DFT results

We ran B2GP-PLYP-D3(BJ)//ωB97X-D3(BJ) on the gas-phase dissociation TeH(iPr) → TeH + iPr (remark: not checked against measurements) and found that its bond dissociation energy at 0 K is 2.03 eV.

We ran ωB97M-V//ωB97X-D3(BJ) on Ti(NH₂)₂(g) dissociating to Ti(NH₂)(g) and NH₂(g) (remark: not checked against measurements) and found that its bond dissociation energy at 0 K is 4.03 eV.

We ran r2SCAN-D4//ωB97X-D3(BJ) on the gas-phase dissociation i-C3F7OCH3 → (CF3)2CFOCH2 + H (parent molecule: heptafluoroisopropyl methyl ether) (remark: not checked against measurements) and found that its bond dissociation energy at 0 K is 4.03 eV.

When the gas-phase dissociation TiCpBr3 → TiBr3 + Cp is calculated with r2SCAN-D4//ωB97X-D3(BJ) (remark: not checked against measurements), the bond dissociation energy at 0 K is 3.23 eV.

When the gas-phase dissociation WO(NH2) → WO + NH2 is calculated with PBE0-D3(BJ)//ωB97X-D3(BJ) (remark: not checked against measurements; a ground state's spin is unsure), the bond dissociation energy at 0 K is 4.09 eV.

When CF₃SF₅(g) dissociating to SF₅(g) and CF₃(g) (parent molecule: trifluoromethylsulfur pentafluoride) is calculated with PBE0-D3(BJ)//ωB97X-D3(BJ) (remark: not checked against measurements), the bond dissociation energy at 0 K is 2.53 eV.

When the gas-phase dissociation MoH2Cl3 → MoH2Cl2 + Cl is calculated with r2SCAN-D4//ωB97X-D3(BJ) (remark: not checked against measurements), the bond dissociation energy at 0 K is 3.39 eV.

When CH₃CHF₂(g) dissociating to CHF₂(g) and CH₃(g) (parent molecule: 1,1-difluoroethane) is calculated with PBE0-D3(BJ)//ωB97X-D3(BJ) (remark: not checked against measurements), the bond dissociation energy at 0 K is 3.98 eV.

We ran ωB97M-V//ωB97X-D3(BJ) on In(NH₂)₂(g) dissociating to In(NH₂)(g) and NH₂(g) (remark: not checked against measurements) and found that its bond dissociation energy at 0 K is 1.21 eV.

We ran r2SCAN-D4//ωB97X-D3(BJ) on the gas-phase dissociation GeH(NMe2) → Ge(NMe2) + H (remark: not checked against measurements) and found that its bond dissociation energy at 0 K is 2.87 eV.

When the gas-phase dissociation InHMe → InMe + H is calculated with r2SCAN-D4//ωB97X-D3(BJ) (remark: not checked against measurements), the bond dissociation energy at 0 K is 1.51 eV.

We ran B2GP-PLYP-D3(BJ)//ωB97X-D3(BJ) on the gas-phase dissociation GeMeI3 → GeMeI2 + I (remark: not checked against measurements) and found that its bond dissociation energy at 0 K is 2.65 eV.

We ran CCSD(T)//ωB97X-D3(BJ) on the gas-phase dissociation C2F3Br → C2F3 + Br (parent molecule: bromotrifluoroethylene) (remark: not checked against measurements) and found that its bond dissociation energy at 0 K is 3.47 eV.

We ran B2GP-PLYP-D3(BJ)//ωB97X-D3(BJ) on the gas-phase dissociation SiH2(NHtBu) → SiH2 + NHtBu (remark: not checked against measurements) and found that its bond dissociation energy at 0 K is 3.30 eV.

When the gas-phase dissociation Mo(O)HCl → MoOCl + H is calculated with B2GP-PLYP-D3(BJ)//ωB97X-D3(BJ) (remark: not checked against measurements), the bond dissociation energy at 0 K is 2.87 eV.

We ran B2GP-PLYP-D3(BJ)//ωB97X-D3(BJ) on the gas-phase dissociation CoCl2(SMe2) → CoCl(SMe2) + Cl (remark: not checked against measurements) and found that its bond dissociation energy at 0 K is 3.27 eV.

When H atom loss from gaseous ZnHF to form ZnF is calculated with r2SCAN-D4//ωB97X-D3(BJ) (remark: not checked against measurements), the bond dissociation energy at 0 K is 3.41 eV.

We ran PBE0-D3(BJ)//ωB97X-D3(BJ) on the gas-phase dissociation InH2(NMe2) → InH(NMe2) + H (remark: not checked against measurements) and found that its bond dissociation energy at 0 K is 2.93 eV.

We ran B2GP-PLYP-D3(BJ)//ωB97X-D3(BJ) on the gas-phase dissociation GeMeCl2 → GeCl2 + CH3 (remark: not checked against measurements) and found that its bond dissociation energy at 0 K is 1.24 eV.

We ran B2GP-PLYP-D3(BJ)//ωB97X-D3(BJ) on the gas-phase dissociation MeNH2 → NHMe + H (parent molecule: methylamine) (remark: not checked against measurements) and found that its bond dissociation energy at 0 K is 4.12 eV.

We ran CCSD(T)//ωB97X-D3(BJ) on the gas-phase dissociation AlMe2(OH2) → AlMe(OH2) + CH3 (remark: not checked against measurements) and found that its bond dissociation energy at 0 K is 2.07 eV.

We ran ωB97M-V//ωB97X-D3(BJ) on O atom loss from gaseous Ti(O)H to form TiH (remark: not checked against measurements; unsure, as CCSD(T) disagrees) and found that its bond dissociation energy at 0 K is 6.90 eV.

We ran r2SCAN-D4//ωB97X-D3(BJ) on F atom loss from gaseous CF₃CF₂CH₃ to form CH₃CFCF₃ (parent molecule: 1,1,1,2,2-pentafluoropropane) (remark: not checked against measurements) and found that its bond dissociation energy at 0 K is 4.91 eV.

We ran PBE0-D3(BJ)//ωB97X-D3(BJ) on the gas-phase dissociation EtPO3H2 → CH2P(O)(OH)2 + CH3 (parent molecule: ethylphosphonic acid) (remark: not checked against measurements) and found that its bond dissociation energy at 0 K is 3.78 eV.

When F atom loss from gaseous AsOF₃ to form AsOF₂ is calculated with r2SCAN-D4//ωB97X-D3(BJ) (remark: not checked against measurements), the bond dissociation energy at 0 K is 4.21 eV.

We ran B2GP-PLYP-D3(BJ)//ωB97X-D3(BJ) on the gas-phase dissociation ScCl3(OH2) → ScCl3 + H2O (remark: not checked against measurements) and found that its bond dissociation energy at 0 K is 1.27 eV.

We ran ωB97M-V//ωB97X-D3(BJ) on the gas-phase dissociation HMe-amd → CH3NHCNCH3 + CH3 (parent molecule: N,N'-dimethylacetamidine) (remark: not checked against measurements) and found that its bond dissociation energy at 0 K is 3.82 eV.

When GeH(NH₂)(g) dissociating to GeH(g) and NH₂(g) is calculated with B2GP-PLYP-D3(BJ)//ωB97X-D3(BJ) (remark: not checked against measurements), the bond dissociation energy at 0 K is 3.76 eV.

When the dissociation of gaseous CaF into Ca and F atoms is calculated with CCSD(T)//ωB97X-D3(BJ) (remark: not checked against measurements), the bond dissociation energy at 0 K is 5.44 eV.

When O atom loss from gaseous IrO₂I₂ to form IrOI₂ is calculated with B2GP-PLYP-D3(BJ)//ωB97X-D3(BJ) (remark: not checked against measurements; spin-contaminated), the bond dissociation energy at 0 K is 3.39 eV.

When the gas-phase dissociation HfEt(NMe2) → HfEt + NMe2 is calculated with B2GP-PLYP-D3(BJ)//ωB97X-D3(BJ) (remark: not checked against measurements; the spin-orbit correction may lower a closed shell slightly too much), the bond dissociation energy at 0 K is 4.12 eV.

When F atom loss from gaseous ReF₄ to form ReF₃ is calculated with B2GP-PLYP-D3(BJ)//ωB97X-D3(BJ) (remark: not checked against measurements), the bond dissociation energy at 0 K is 4.59 eV.